DFT results

HSE06 on r2SCAN+rVV10 geometries predicts that a (111) superlattice of perovskite SrTiO3 and SrSnO3 (1 and 1 cation planes in turn, stress-free) (remark: not checked against measurements) has an energy relative to 0.5 perovskite SrTiO3 + 0.5 perovskite SrSnO3 of 42.7 meV per formula unit.